Computed values

Sr7W4O19 (C2/m) | a calculation of effective masses (r2SCAN on HSE06's structure, without spin-orbit coupling) | density-of-states mass of the electrons: 3.37 mₑ | density-of-states mass of the holes: 9.99 mₑ | mean hole mass: 12.08 mₑ | electrons' least distance to the next band, among the states near their edge: 0.01 eV | electron mass in the lightest direction: 0.52 mₑ | electron mass in the heaviest direction: 16.86 mₑ
tetragonal AgBSe2 (I-42d, tetragonal) | r2SCAN+rVV10 | volume: 18.8 Å³ per atom
triclinic Hf3ZrO (11-1) surface (P-1, triclinic) | DFT-r2SCAN | surface energy: 2.13 J/m²
MnSb4O12 (P2), temperature: 300 | DFT-HSE06 | share of the heat-carrying phonons' scattering that is by four-phonon collisions at 300 K by the Boltzmann equation in HSE06: 7.5 % | free path beyond which half of the heat is carried at 300 K by the Boltzmann equation in HSE06: 60.1 nm
orthorhombic Sr3Cu4As4 (Immm, orthorhombic) | Meep, on r2SCAN | wire-grid extinction ratio at 248 nm: 29.6 dB | wire-grid transmittance at 248 nm: 45 %
Zr5C3As2 (R-3m) | DFT-r2SCAN | shear modulus: 116 GPa | Young's modulus: 286 GPa
cubic ordered GaSb0.25As0.75 (P-43m, cubic) | r2SCAN+rVV10, from the elastic constants | longitudinal sound speed of a polycrystal: 4.83 km/s | shear sound speed of a polycrystal: 2.83 km/s | Debye temperature from the elastic constants: 322 K
tetragonal BaGaBi2 (I4/mmm, tetragonal) | r2SCAN+rVV10 | formation energy: -0.56 eV per atom
Ti3Sn7O20 (Cmmm) | DFT-HSE06 | calculated band gap: 3.73 eV
Be2Sn2AsP3 (C2), (001) surface | r2SCAN+rVV10 | surface energy: 1.18 J/m²
Ag3SbTe3 (R-3), (2-1-13) surface | r2SCAN+rVV10 | surface energy: 0.36 J/m²
orthorhombic ordered Sc0.25Al0.75N (124) surface (Amm2, orthorhombic) | DFT-r2SCAN | surface energy: 1.90 J/m²
orthorhombic TmAcO3 (Pnma, orthorhombic) | DFT-r2SCAN | volume: 15.4 Å³ per atom
Ti4Zn2O (Fd-3m), (211) surface | DFT-r2SCAN | surface energy: 1.95 J/m²
tetragonal MgGeN2 (I-42d, tetragonal) | TASK | calculated excess of the least direct gap over the band gap in TASK: 0.00 eV
monoclinic Zn3(PO4)2 (C2/c, monoclinic) | BSE on r2SCAN | linear dichroism of the P K edge: 0.33 Mb | depth of the P K edge's first peak under the conduction band by the Bethe-Salpeter equation: -0.7 eV